Computed values

r2SCAN+U run on Ce₂O(PO₄)₂ (space group Cmce) finished: average volume per atom = 16 A^3/atom
r2SCAN+U run on Li₂NiCoO₄ (space group P1̄) finished: bulk modulus = 147 GPa